Calculated properties

potassium yttrium fluoride KYF4 (space group R-3m)
functional: PBE
static dielectric constant: 9.2

InGaS2 (space group P-3m1)
functional: PBE+D3(BJ)
remark: doubtful
static dielectric constant: 9.5

calcium vanadium oxide CaV2O6 (space group C2/m), at 1.5 GPa
functional: PBE
static dielectric constant: 12.2
experiment: CaV2O6 (C2/m) at ambient pressure: static permittivity = 10.2 (ceramic, microwave frequency)

antifluorite Na2O
functional: PBE
static dielectric constant: 7.6
experiment: static permittivity = 15 (at 450 MHz)

zinc oxide ZnO (space group F-43m), -3% biaxial strain in the (110) plane
functional: PBEsol
remark: doubtful
static dielectric constant: 10.9
experiment: unstrained ZnO (P63mc): static permittivity = 8.75

scandium gallium nitride ScGaN2 (space group R-3m), -1% biaxial strain in the (0001) plane
functional: PBE
static dielectric constant: 48.4

defect chalcopyrite CdIn2Te4, on the lattice of CdGa2Te4
functional: PBE
remark: doubtful
static dielectric constant: 13.8

B1 AgCl
functional: r2SCAN+D4
static dielectric constant: 10.3
experiment: static permittivity = 12.3 (cerargyrite)